r²SCAN+U run on GdMg₃Mo₆O₁₅N (#156) finished: density ρ = 5.83 g/cm^3, decomposition energy ΔEd (compound minus competing phases) = 167 meV per atom
r²SCAN+rVV10 run on Ac₂C₂N (#129) finished: density ρ = 8.22 g/cm^3, decomposition energy ΔEd (compound minus competing phases) = 89 meV per atom, cohesion energy = 6.19 eV/atom, total DOS at the Fermi energy = 0.22 per eV per atom